We ran rev-vdW-DF2 on SiCl₂I₂(ads) → SiCl₂I(ads) + I(ads) on C54-TiSi₂(131) (Si/Ti termination, a < b < c) (remark: it probably has a faster way to split) and found that its d(Si–I) at the transition state for the bond being cleaved is 3.26 Å, its rigid-slab imaginary frequency at the first-order saddle point, given as a positive number is 31 1/cm, its q_ads(TS), net Bader charge is -1.04 e and its ΔZPE‡ (forward) is 0.00 eV.

When wurtzite GaN co-doped with Zn (4.17% of cation sites) and Nb (2.08% of cation sites) (unstressed single-domain crystal, disorder represented by a single Ga₄₅Zn₂NbN₄₈ quasirandom cell) is calculated with r2SCAN (remark: not checked against measurements), the second-order elastic constant C11 is 349 GPa, the second-order elastic constant C12 is 132 GPa, the second-order elastic constant C13 is 97 GPa, the second-order elastic constant C33 is 380 GPa and the second-order elastic constant C44 is 93 GPa.

We ran HSE06 on O vacancy in the vicinity of the a-InGaZn₄O₇/a-HfO₂ interface (at a depth of 6.6 Å in amorphous InGaZn₄O₇ from interface 2, with 1 Ga, 1 In and 2 Zn nearest neighbors) (remark: one site in one model) and found that its total spin magnetisation in charge state +1 is 1 Bohr magnetons, its shortest Ga-Zn internuclear distance across the vacancy with the defect in charge state +1 is 3.37 Å and its maximum Hirshfeld spin moment on a single atom (Ga), charge state +1 is 0.40 Bohr magnetons.

We ran RPBE on r2SCAN geometries on Ru impurity in Cu (copper) (space group Fm3̄m) (remark: the same calculation in r2SCAN missed its lab check on differences between solutes) and found that its equilibrium activation enthalpy of vacancy-assisted diffusion, with its most stable site as the zero of energy is 2.12 eV.

We ran HSE06 on polar orthorhombic Hf₀.₅Zr₀.₅O₂ (space group Pca2_1) with 12.5% of the cations replaced by Al and 6.25% of the anions replaced by F (no applied stress, one SQS realization with cell contents Hf₁₄Zr₁₄Al₄O₆₀F₄) (remark: not checked against measurements; a more distorted form of the stress-free polar phase is lower) and found that its a-axis lattice constant is 5.296 Å, its b-axis lattice parameter is 4.993 Å and its cell parameter c is 5.068 Å.

We ran r2SCAN on a Ga atom (bonded to 4 O at 1.80 to 1.93 Å) in amorphous oxide of In and Ga in the atomic ratio 1:1 (melt-quench model no. 2, without defects) (remark: such values missed their lab check; a learned potential made the glass; the sign means little, as η is near 1) and found that its ⁷¹Ga NMR quadrupolar coupling parameter C_Q is -21.9 MHz and its electric field gradient asymmetry parameter is 0.99.

When Al–Cl scission in adsorbed Al(CH₃CH(CH₂)CH₃)2Cl yielding surface-bound Al(CH₃CH(CH₂)CH₃)2 and Cl fragments on Al/Ir-terminated IrAl(110) is calculated with rev-vdW-DF2 (remark: this method missed its lab check; the saddle has no imaginary mode on a rigid slab; the saddle is mainly another motion than the bond's breaking), the E_TS − E(gas-phase reactant) is -2.07 eV.

We ran rev-vdW-DF2//r2SCAN+rVV10 on the reaction Ga(SCH3)* + 2 F* → Ga vacancy + GaF2(SCH3)(g) at a top Ga atom (originally bonded to 3 F and 2 O) on (010) surface of fluorinated β-Ga₂O₃, 11.6 F atoms/nm² (A = 1.37 nm² per surface cell) (remark: not checked against measurements; the surface is metastable, as it has a lower form) and found that its energy cost of releasing the etch product from the surface into the gas phase is 4.60 eV.

We ran r2SCAN molecular dynamics on the recoil ejection of GeCl from the surface of Si₀.₅Ge₀.₅(100)-(2×1):Cl surface with one Cl bonded to each dimer atom (kick along the outward normal to the group GeCl as a whole, which has 2 Ge-Ge and 1 Ge-Si bonds to the surface and whose Ge lies 2.05 Å below the highest atom, 1.22 nm² cell at 0 K, one trajectory after a recoil of 7.011 eV) and found that its net potential-energy increase ΔE_p after 15.48 fs is 0.83 eV, its net potential-energy increase ΔE_p after 31.81 fs is 2.38 eV, its net potential-energy increase ΔE_p after 50.45 fs is 3.50 eV, its net potential-energy increase ΔE_p after 76.58 fs is 4.11 eV, its net potential-energy increase ΔE_p after 100.43 fs is 4.35 eV and its net potential-energy increase ΔE_p after 132.23 fs is 4.83 eV.

When SiH₃SiH on CsCl-structured RuSi(110), mixed Ru/Si termination is calculated with rev-vdW-DF2 (remark: this method missed its lab check; a bond is so stretched that an adsorbate may be little more than its pieces), the formation energy ΔE_f with respect to gaseous SiH₄ and H₂ is -1.94 eV.

We ran r2SCAN+rVV10//rev-vdW-DF2 on dissociation of adsorbed SiF₂I into SiFI* and F* on Si-terminated NiSi₂(111) (remark: not checked against measurements) and found that its Δ_rE for separately adsorbed species is 0.25 eV.

When As incorporated on the N sublattice in sinoite (disilicon dinitride oxide) is calculated with G0W0@r2SCAN + r2SCAN relaxation energies (remark: the host's gap may be too narrow; the carriers probably lie mostly on the host's atoms; not converged with the cell's size; not checked against measurements), the transition level ε(0/2-) measured from the VBM is 6.33 eV.

When the etch step (*O)2SiF2 + COF2(g) → (*O)SiF3 + *OCOF (COF2 breaking the Si-O back bond) on α-quartz SiO2(0001) with 9.7 geminal silanols per nm² (1.44 nm² cell) is calculated with transition-state theory on rev-vdW-DF2//r2SCAN+rVV10 (remark: r2SCAN+rVV10 missed its lab check on barriers), the log10(r/s⁻¹) for barrier crossing per vacant site from the gas at 1 Torr and 25 °C is -39.9, the log10(r/s⁻¹) for barrier crossing per vacant site from the gas at 1 Torr and 250 °C is -23.0, the log10(r/s⁻¹) for barrier crossing per vacant site from the gas at 1 Torr and 600 °C is -13.8, the log₁₀ of the surface reaction rate constant k (s⁻¹) from the adsorbed state at 25 °C is -34.0, the log₁₀ of the surface reaction rate constant k (s⁻¹) from the adsorbed state at 250 °C is -15.0 and the log₁₀ of the surface reaction rate constant k (s⁻¹) from the adsorbed state at 600 °C is -5.0.

We ran optB88-vdW//r2SCAN+rVV10 on the reaction N-H* + WCl5 → N-WCl4* + HCl on amorphous Si₃N₄ with 4.3×10¹⁴ cm⁻² NH₂ and 4.3×10¹⁴ cm⁻² NH (slab cell with a surface area of 1.16 nm²) (remark: r2SCAN+rVV10 missed its lab check on barriers; its edge-sharing tetrahedra may be unusually reactive; one patch of a glass that a learned potential made; other bonds change too; the slab has a lower form) and found that its ΔE‡ relative to the separated reactants is -1.49 eV.

When a defect pair of C incorporated on the O sublattice and Ga incorporated on the Al sublattice in alpha-alumina (charge -2, atom: Ga with 1 C at 1.86 Å and 5 O at 1.90 to 2.26 Å, part of the defect) is calculated with HSE06 ΔSCF on r2SCAN geometries (remark: such values missed their lab check, which had only other elements), the Ga 2p XPS chemical shift vs. Ga on the Al site (q = 0) is -1.69 eV.

When an O atom (bonded to 4 In; 2.87 Å from the defect) at interstitial H (charge -1; as H on metal; nearest metals In at 1.8 Å, In at 2.1 Å, Ga at 2.9 Å, In at 3.6 Å and In at 3.7 Å) in amorphous In-Ga-Zn oxide (In:Ga:Zn = 10:1:1) is calculated with HSE06 on r2SCAN geometries (remark: such values missed their lab check; a learned potential made the glass; usually not the lowest form at this charge; the sign means little, as η is near 1), the C_Q (e²qQ/h) of ¹⁷O is -2.27 MHz.

We ran PBEsol + Boltzmann transport with a constant relaxation time on TaBe₃ (space group R3̄m) (structure optimized with r2SCAN) (remark: the same calculation in r2SCAN missed its lab check on Hall coefficients for a constant mean free path; the mean Hall coefficient's sign depends on the scattering that is assumed) and found that its ordinary R_H at 295 K (H ∥ a, low-field limit, negative if electron-like) is 2.93 ×10⁻¹⁰ m³/C, its initial slope dρ_H/dB of the ordinary Hall resistivity at 295 K for B ∥ c (negative if electron-like) is -2.07 ×10⁻¹⁰ m³/C and its ordinary Hall coefficient R_0 in the weak-field limit at 295 K, averaged over directions (negative for electron-like carriers) is 1.26 ×10⁻¹⁰ m³/C.

We ran RPBE on r2SCAN geometries on Ru migration by the interstitial mechanism in Nb (space group Im-3m) (remark: not checked against measurements) and found that its formation energy of the highest transition state for Ru migration, referenced to bulk Ru is 2.52 eV.

As measured, Li (phase not stated) has an electron–phonon coupling constant of 0.25 (point-contact (transport-like) lambda, free-electron model, point-contact spectroscopy). When 9R lithium is calculated with RPBE (remark: not checked against measurements), the electron-phonon coupling strength λ is 0.363, the λ_tr along the a axis is 0.367, the c-axis transport electron–phonon coupling constant is 0.367 and the ω_log is 20.3 meV.

We ran HSE06 on r2SCAN+rVV10 geometries on monoclinic (P21/c) ZrO2 with Y on 6.25% of the cation sites, Ce on 3.12% of the cation sites and compensating vacancies on 1.56% of the O sites (stress-free, one quasi-random Zr29Y2CeO63 cell) (remark: not checked against measurements) and found that its energy referenced to the polar Pca21 structure is -41.9 meV per formula unit.

When an ordered monolayer of the thiol C6H5F9S (R-SH → RS* + H*, R = 1H,1H,2H,2H-perfluorohexyl, H* on a surface anion) on bare monoclinic WO3(001) (1.84 molecules per nm², 1 per cell) is calculated with rev-vdW-DF2 (remark: this kind of calculation missed its lab check; such changes were mostly too negative; protons moved, so the layer isn't quite the equation's product), the work function change upon coating (vacuum level shift, no band bending) is -0.46 eV.

We ran PBEsol ΔSCF on r2SCAN+rVV10 geometries on a Br atom (bonded to Ta; Br-Ta 2.48 Å; one of 2 alike) of gaseous tantalum pentabromide (TaBr5) (isolated molecule) (remark: its lab check passed, but lacked some of these elements) and found that its Br 3d5/2 binding energy (referenced to the vacuum level, calibrated to one measured line) is 75.58 eV and its Br 3d5/2 binding energy shift relative to Br bonded to H in gas-phase HBr is -1.78 eV.

When a Co atom (in C5H5Co; bonded to 5 C, and to 3 Si of the surface) of the adsorbed product of the step Si-H* + CoCp2 → Si-Co(C5H5)* + CpH on Si(100)-(2×1), with one H on each dimer atom (coverage 0.85 per nm²) is calculated with r2SCAN+rVV10 (remark: the product may have lower forms), the shortest Co–C bond is 2.07 Å, the largest bonded Co–C distance is 2.15 Å, the shortest Co–Si bond length to the surface is 2.31 Å, the distance from Co to the farthest surface Si atom bonded to it is 2.32 Å and the vertical offset Δz from the highest non-H atom of the pre-adsorption surface is 1.0 Å.

When an O atom (bonded to 1 Ga and 2 Zn; to 2 Ga and 1 Zn without the defect; 3.55 Å from the defect) at interstitial H (charge -1; as a hydroxyl; nearest metals Zn at 2.3 Å, In at 2.6 Å, Zn at 2.9 Å, In at 2.9 Å and Ga at 2.9 Å) in low-density a-InGaZnO₄ model with ρ = 5.53 g·cm⁻³ is calculated with LAK on r2SCAN geometries (remark: such values missed their lab check; a learned potential made the glass; metals trap two of the electrons, and in HSE06 such forms are almost never as stable as charge +1), the C_Q (e²qQ/h) of ¹⁷O is -4.21 MHz.